First-principles data

Within HSE06 hybrid DFT, AgInSiSe4 [I-4] is found to have an E_f of -0.54 eV/atom.
Sr2NiRh [P21/m] was studied in r2SCAN meta-GGA, where its E_f equals -0.15 eV/atom.
SrCa(CO3)2 [Pmc21] was studied in r2SCAN+rVV10, where its E_f equals -2.49 eV/atom.
Within r2SCAN meta-GGA, LiCu4Se4 [P-3m1] (no spin) is found to have an E_f of -0.38 eV/atom.
Within DFT (PBEsol), Nb4CrSi3 [I4/mcm] is found to have an E_f of -0.65 eV/atom.
Within r2SCAN meta-GGA, Ti2SiN [P63/mmc] is found to have an E_f of -1.31 eV/atom.
Within r2SCAN meta-GGA, MnPt7 [Fm-3m] is found to have an E_f of -0.27 eV/atom.
Within r2SCAN meta-GGA, Fe7Ni5 [P4/mmm] is found to have an E_f of -0.07 eV/atom.
Within r2SCAN meta-GGA, LiCuIn2S4 [I-4] is found to have an E_f of -0.88 eV/atom.
Within r2SCAN meta-GGA, Mg2B2O5 [P-1] is found to have an E_f of -2.85 eV/atom.
Within r2SCAN meta-GGA, Mn3Co3Ga2 [Pmmm] is found to have an E_f of -0.21 eV/atom.
Pd4InAs3 [Imm2] was studied in r2SCAN meta-GGA, where its E_f equals -0.39 eV/atom.
V3AsTe3 [P63/m] (no spin) was studied in r2SCAN+rVV10, where its E_f equals -0.44 eV/atom.
As measured, Ni3B (Pnma) has a formation enthalpy of -88.9 kJ/mol (orthorhombic, 298 K). Within r2SCAN meta-GGA, Ni3B [Pnma] is found to have an E_f of -0.24 eV/atom.
Ca2Cu7Al3 [P2/m] was studied in r2SCAN meta-GGA, where its E_f equals -0.26 eV/atom.
CrOF3 [P41] was studied in r2SCAN+U, where its E_f equals -2.27 eV/atom.
Within HSE06 hybrid DFT, Ti3B3N [Cmcm] is found to have an E_f of -1.29 eV/atom.
Within r2SCAN meta-GGA, BaSn2 [P-3m1] is found to have an E_f of -0.68 eV/atom.
HfCoGe [Pnma] was studied in r2SCAN meta-GGA, where its E_f equals -0.64 eV/atom.
Within r2SCAN+U, hexagonal FeInO3 [P63/mmc] is found to have an E_f of -1.81 eV/atom.
Within r2SCAN meta-GGA, Mg14ZnGa [P-6m2] is found to have an E_f of -0.01 eV/atom.
Within HSE06+D3, SiSeS [P21/c] is found to have an E_f of -0.61 eV/atom.
As measured, FeWO4 (P2/c) has a formation enthalpy of -1155 kJ/mol (298 K). wolframite-type FeWO4 was studied in HSE06 hybrid DFT, where its E_f equals -2.00 eV/atom.
Y2TiSnO7 [Imma] was studied in r2SCAN+rVV10, where its E_f equals -3.31 eV/atom.
Ag2BeSiS4 [I-4] was studied in r2SCAN meta-GGA, where its E_f equals -0.66 eV/atom.
Within r2SCAN meta-GGA, Rb2Sr(CO3)2 [R-3m] is found to have an E_f of -2.14 eV/atom.
CaAuTl [Cmcm] was studied in r2SCAN meta-GGA, where its E_f equals -0.61 eV/atom.
Al11O15N [Cm] was studied in r2SCAN+rVV10, where its E_f equals -3.19 eV/atom.
Within r2SCAN meta-GGA, CaScAs [I4/mmm] is found to have an E_f of -1.13 eV/atom.
Within r2SCAN meta-GGA, FeRh2Cd [Fm-3m] is found to have an E_f of -0.14 eV/atom.
RaBiO2Cl [Cmcm] was studied in r2SCAN+rVV10, where its E_f equals -2.24 eV/atom.
Within r2SCAN meta-GGA, NaRh2O4 [Pnma] is found to have an E_f of -1.23 eV/atom.